Calculated properties

Within r2SCAN+rVV10, Ge1 Sb2 Se1 Te3 in Cm, No. 8 (remark: doubtful: it includes the strain energy of another functional's geometry) is found to have a formation energy of -0.1 eV per atom.

Within r2SCAN, Ag1 Cu1 Ni1 Sn1 in Pm, No. 6 is found to have a formation energy of 0.1 eV per atom.

ordered Sn0.5Si0.5O2 in P2, No. 3 was studied in PBE, where its formation energy equals -2.0 eV per atom.

SnSiGe2O8 in P-1 was studied in r2SCAN (remark: doubtful: it includes the strain energy of another functional's geometry), where its formation energy equals -1.9 eV per atom.

Within vdW-DF-cx, titanium oxybromide in Pmmn, No. 59 (remark: doubtful: it includes the strain energy of another functional's geometry) is found to have a formation energy of -2.5 eV per atom.

Within PBE, β-tin-type indium(III) antimonide in I-4m2, No. 119 is found to have a formation energy of 0.0 eV per atom. In the lab, InSb (cubic, F-43m) shows a formation enthalpy of -30.5 kJ/mol (298 K).

ordered Si2.5Ge0.5N4 in R-3m, No. 166 was studied in PBEsol, where its formation energy equals -1.0 eV per atom.

Within r2SCAN, gadolinium scandate in Pnma, No. 62 (remark: doubtful: it includes the strain energy of another functional's geometry) is found to have a formation energy of -3.8 eV per atom.

CoRuPt2Ni4Si8 in Cm was studied in r2SCAN, where its formation energy equals -0.5 eV per atom.

S4 Sn1 Ti1 in Imma, No. 74 was studied in r2SCAN (remark: doubtful: it includes the strain energy of another functional's geometry), where its formation energy equals -1.0 eV per atom.

sulvanite-type copper tantalum sulfide in P-43m, No. 215 was studied in PBE, where its formation energy equals -0.6 eV per atom.

Within r2SCAN, ordered PdSi0.5Ge0.5 in P21, No. 4 (remark: doubtful: it includes the strain energy of another functional's geometry) is found to have a formation energy of -0.3 eV per atom.

Within PET-OMAD-S (machine-learned potential), Ag2 Hg1 Sr1 in Cmcm, No. 63 is found to have a formation energy of -0.3 eV per atom.

magnesium phosphide in P-3m1, No. 164 was studied in PBE (remark: doubtful: it includes the strain energy of another functional's geometry), where its formation energy equals -0.7 eV per atom. In experiments on Mg3P2 (Ia-3), the formation enthalpy is -464.42 kJ/mol (298 K).

Within RPBE, Al1 La1 O6 Y2 in Cmc21, No. 36 (remark: doubtful: it includes the strain energy of another functional's geometry) is found to have a formation energy of -3.3 eV per atom.

RuCo4 in C2/m was studied in PET-OMat-S (machine-learned potential), where its formation energy equals 0.1 eV per atom.

ordered In0.8Al0.2P0.4As0.6 in Cm, No. 8 was studied in PBEsol, where its formation energy equals -0.2 eV per atom.

Within LDA, Nb1 Ni1 Si1 in P42/mmc, No. 131 (remark: doubtful: it includes the strain energy of another functional's geometry) is found to have a formation energy of -0.1 eV per atom.

Within PBE, ordered FeSe0.5Te0.5 in P-6m2, No. 187 is found to have a formation energy of 0.0 eV per atom.

As4 Pd1 Pt1 in P-1, No. 2 was studied in r2SCAN, where its formation energy equals -0.4 eV per atom.

ordered Hf0.5Ti0.5Ge0.5Si1.5 in C2, No. 5 was studied in r2SCAN, where its formation energy equals -0.4 eV per atom.

B1 scandium mononitride was studied in LAK (remark: doubtful: it includes the strain energy of another functional's geometry), where its formation energy equals -2.1 eV per atom. Measurements on it find a formation enthalpy of -285 kJ/mol (298 K).

Cd4Se2STe in Pmm2 was studied in PBEsol+D3(BJ) (remark: doubtful: it includes the strain energy of another functional's geometry), where its formation energy equals -0.4 eV per atom.

Al3InN4 in Cmmm was studied in revPBE, where its formation energy equals -0.5 eV per atom.

Ge2 Pb1 Si3 Sn2 in Fmm2, No. 42 was studied in PBEsol, where its formation energy equals 0.2 eV per atom.

ordered Sc0.5In0.5N in P4/mmm, No. 123 was studied in PBEsol (remark: doubtful: it includes the strain energy of another functional's geometry), where its formation energy equals -0.9 eV per atom.

Within TPSS, TiSn3S4TeSe3 in Cm (remark: doubtful: it includes the strain energy of another functional's geometry) is found to have a formation energy of -0.6 eV per atom.

Co1 Gd1 Ni4 in Cmmm, No. 65 was studied in PBEsol, where its formation energy equals -0.2 eV per atom.

Within PBEsol, ordered Sn0.5Ge0.5Se0.5Te0.5 in R3m, No. 160 is found to have a formation energy of -0.3 eV per atom.

ordered Cd0.2Zn0.8Te0.5S0.1Se0.4 in Pm, No. 6 was studied in LDA, where its formation energy equals -0.5 eV per atom.

Within PBEsol, YInSc4Ga2N8 in C222 (remark: doubtful: it includes the strain energy of another functional's geometry) is found to have a formation energy of -1.2 eV per atom.

Within LDA, sulphur trioxide in R-3c, No. 167 is found to have a formation energy of -0.7 eV per atom. Experimentally, SO3 (I, β) has a formation enthalpy of -108.63 kcal/mol (298 K).